DFT results

amorphous In-Ga-Zn oxide (In:Ga:Zn = 3:1:1), In atom (neighbours O at 2.05, 2.08, 2.11, 2.19 and 2.33 Å; nearest metal In at 3.17 Å; 2.08 Å from the defect) at an O vacancy (charge +2; the missing O was bonded to 1 In and 2 Ga; nearest metals Ga at 2.0 Å, In at 2.1 Å, Ga at 2.3 Å, Zn at 2.7 Å and In at 3.4 Å) by r²SCAN ΔSCF (remark: not checked against measurements; a learned potential made the glass; without the cell's charged background, about 0.2 eV higher per unit of positive charge) => core-level In 3d binding-energy shift (relative to its element's mean in the defect-free film) 0.36 eV
oxygen vacancy near the a-SiO2/a-InGaZnO4 interface (model 2), 6.6 Å from interface 1 in a-InGaZnO4, coordinated by 3 Ga and 1 In, EF at the a-InGaZnO4 VBM, chemical potential referenced to O2 molecules by HISS (remark: one site in one model; a nearby site is lower; a lower state of another sort isn't counted; a lower structure may be missing; not checked against measurements) => formation energy (charge +2) -0.50 eV
ZnS in F-43m, antiphase boundary on (110), after sliding sideways from the ideal structure, under 3% tensile strain along the plane's normal, counting the work against that constant stress, repeated every 32 Å by r2SCAN (remark: not checked against measurements) => calculated band gap narrowing 1.567 eV, valence band edge relative to the perfect crystal's 1.092 eV, conduction band edge relative to the perfect crystal's -0.476 eV
clean tungsten (110) surface, inhibitor layer of hexafluoroacetylacetone (enol) (bound by Hhfac → C5HO2F6* + ½ H2), supercell area 1.48 nm², surface density 0.7 molecules per nm² by r²SCAN+rVV10 => fraction of the surface covered by the molecules' van der Waals spheres 0.29, diameter of the widest opening 7.5 Å, mean height of the molecules' top atoms above the surface 4.3 Å